First-principles data

DFT (r2SCAN) run on WBeB in P63/mmc finished: density = 12.22 g/cm³, energy above competing phases = 60 meV/atom, cohesive energy = 6.27 eV/atom, states at Fermi level = 0.26 per eV per atom
DFT (r2SCAN) run on SrBa3O3 in Pmmn finished: density = 4.69 g/cm³, energy above competing phases = 55 meV/atom, cohesive energy = 4.73 eV/atom, states at Fermi level = 0.21 per eV per atom
DFT (r2SCAN) run on ScGa3N4 in Pmn21, no spin finished: density = 5.59 g/cm³, cohesive energy = 4.92 eV/atom
DFT (r2SCAN) run on ScCo2Pt in I4/mmm finished: density = 10.33 g/cm³, energy above competing phases = 271 meV/atom, cohesive energy = 5.18 eV/atom, states at Fermi level = 0.49 per eV per atom